Co in Fm-3m, free-standing 0.61 nm diameter [110] nanowire, 7 atoms per repeat by r2SCAN on rescaled PBEsol geometries (remark: not checked against measurements) -> per-atom excess energy E_exc vs. bulk (0 K) 1.214 eV atom⁻¹, energy relative to bulk, normalised to the nominal surface area (T = 0 K) 2.80 J/m2
H at the Cu(111)/TaN(0001) coincidence interface with Ta-terminated WC-type TaN, 1 solute per 0.66 nm², 4:3 surface unit cell match, twist angle 30°, TaN strain -0.6% and -0.6% by DFT-PBEsol (remark: the same calculation in r2SCAN missed its lab check; an idealized interface, with no sites tried inside the TaN; the conductor would break within itself first) -> solute-induced change in the work of separation per solute atom in the Rice-Wang model, solute on the TaN side after fracture (negative = embrittling) -1.15 eV